Simulation summary

BaFe4Sb12 (space group Im-3, no. 204) by PBE (remark: doubtful) => density of electronic states g(E) within roughly 0.4 eV on either side of the Fermi level 0.526 states/eV per atom, spin polarization near the Fermi level -63.86 %
Sc3AlN4 (space group I4/mmm) by HSE06 => calculated band-gap energy 1.39 eV